Computed values

r²SCAN ΔSCF gives a vanadium substitutional on Mg in periclase (MgO) (charge +3, atom: Mg with 6 O at 2.04 to 2.16 Å, 3.0 Å from the defect) (remark: such values missed their lab check, which had only other elements; the frozen core may make Mg's shifts 10 to 20% too large) a ΔBE(Mg 2p) vs. defect-free bulk of 1.21 eV, an initial-state component of the magnesium 2p XPS chemical shift, referenced to the defect-free host of 1.26 eV and a ΔEB(Mg 2p) due to final-state effects (vs. the pristine host) of -0.05 eV. PBEsol ΔSCF on r²SCAN geometries predicts that Mg on Ga's site next to O on P's site in zinc-blende GaP in F-43m (charge -2, atom: Mg with 1 O at 1.98 Å, 3 P at 2.58 to 2.63 Å and 1 Ga at 2.88 Å, part of the defect) (remark: such values missed their lab check, which had only other elements; one k-point can split like atoms by about 0.3 eV; the frozen core may make Mg's shifts 10 to 20% too large) has a Mg 2p core-level binding energy shift relative to substitutional Mg on the Ga site in charge state -1 of 0.23 eV. PBEsol ΔSCF on r²SCAN geometries gives an interstitial H atom next to a Mg substitutional on B (H_i–Mg_B) in cubic BN (charge 0, atom: Mg with 4 N at 1.82 to 1.84 Å, part of the defect) (remark: such values missed their lab check, which had only other elements; the frozen core may make Mg's shifts 10 to 20% too large) a Mg 2p core-level binding energy shift relative to substitutional Mg on the B site in charge state -1 of 1.39 eV. HSE06 ΔSCF on r²SCAN geometries predicts that a N substitutional on O next to a Mg substitutional on Sc (N_O–Mg_Sc) in cubic Sc2O3 in Ia-3, #206 (charge 0, on the Sc site with 6 O at 2.08 to 2.16 Å, atom: Mg with 5 O at 1.97 to 2.14 Å, part of the defect) (remark: such values missed their lab check, which had only other elements; the frozen core may make Mg's shifts 10 to 20% too large) has a Mg 2p core-level binding energy shift relative to substitutional Mg on the Sc site in charge state -1 of 0.23 eV.